DFT results

Within MACE-MPA-0+D3(BJ) (machine-learned potential), SrMgTi2O6 [Fm-3m] is found to have an enthalpy of formation of -3.0 eV per atom.
Within DFT (r2SCAN), Ga₂Al₃BN₂As₄ [Cm] is found to have an enthalpy of formation of -0.3 eV per atom.
Within hybrid DFT (HSE06), MnV4W [F-43m] is found to have an enthalpy of formation of 0.1 eV per atom.
Within RPA@r2SCAN, the Ta-V-Mn compound Ta₂V₃Mn [R-3m] is found to have an enthalpy of formation of -0.2 eV per atom.
Within vdW-DF-cx, CaRhF6 [R-3] (remark: doubtful: it includes the strain energy of another functional's geometry) is found to have an enthalpy of formation of -2.6 eV per atom.
ZnCd3S2Te2 [Cm] was studied in PET-MAD-S 1.6+D3(BJ) (machine-learned potential), where its enthalpy of formation equals -0.7 eV per atom.
Within PET-OMat-S (machine-learned potential), TaZrVN₃ (tantalum zirconium vanadium nitride) [P3] is found to have an enthalpy of formation of -1.2 eV per atom.
Within DFT (r2SCAN), LaIrSb (lanthanum iridium antimonide) [P6₃/mmc] is found to have an enthalpy of formation of -0.9 eV per atom.
Within optPBE-vdW, Mo₂CuB₂ (molybdenum copper boride) [Immm] (remark: doubtful: it includes the strain energy of another functional's geometry) is found to have an enthalpy of formation of -0.2 eV per atom.
Within DFT (r2SCAN), PbAs₂Te₄ [R-3m] (remark: doubtful: it includes the strain energy of another functional's geometry) is found to have an enthalpy of formation of -0.1 eV per atom.
Sc₃SiC [Pm-3m] was studied in DFT (LDA), where its enthalpy of formation equals -0.8 eV per atom.
W3Zn2CdGa6 [Fmmm] was studied in AM05 (remark: doubtful: it includes the strain energy of another functional's geometry), where its enthalpy of formation equals 0.1 eV per atom.
HfCrN (hafnium chromium nitride) [P4/nmm] was studied in DFT (PBEsol), where its enthalpy of formation equals -1.2 eV per atom.
Within DFT (LDA), Ba₂HgGe (barium mercury germanide) [Fm-3m] is found to have an enthalpy of formation of -0.6 eV per atom.
BeAu₂SiSe₄ [I-42m] was studied in DFT (PBEsol), where its enthalpy of formation equals -0.2 eV per atom.
Mg4SeTe3 [Cmmm] was studied in WC, where its enthalpy of formation equals -1.0 eV per atom.